Computed values

unsupported 6-cation-layer ZrO₂ (100) slab cleaved from the centrosymmetric orthorhombic Pbcn phase, Miller indices referred to a 5.0 × 5.6 × 5.2 Å cell, 1 H₂O adsorbed per 29 Å² surface cell on each side; r2SCAN+rVV10 (remark: not checked against measurements; the Pbcn crystal isn't quite a minimum; sensitive to the arrangement of H; the k-mesh can miss a band edge); electron affinity from the bulk CBM, averaged over both surfaces 2.17 eV
free-standing SnO₂(100) thin film (rutile, P42/mnm, 6 cation layers), 2 × (NH in place of O) per 30 Å² on each face, 2×1 supercell; one-shot HSE06 on r2SCAN+rVV10 orbitals and geometries (remark: not checked against measurements; sensitive to the arrangement of H; a one-shot gap may be too wide; the k-mesh can miss a band edge); E_vac − E_CBM(bulk) at the surface with the higher vacuum level 5.22 eV; electron affinity χ of the lower-E_vac face, referenced to the bulk conduction band minimum 4.17 eV
free-standing TiO₂(110) thin film (rutile, P42/mnm, 4 cation layers), adsorbate-free; r2SCAN+rVV10 (remark: not checked against measurements; the k-mesh can miss a band edge); electron affinity from the bulk CBM, averaged over both surfaces 5.27 eV
free-standing GeO₂(100) thin film (rutile, P42/mnm, 8 cation layers), adsorbate-free; one-shot HSE06 on r2SCAN+rVV10 orbitals and geometries (remark: not checked against measurements; the k-mesh can miss a band edge); electron affinity from the bulk CBM, averaged over both surfaces 5.86 eV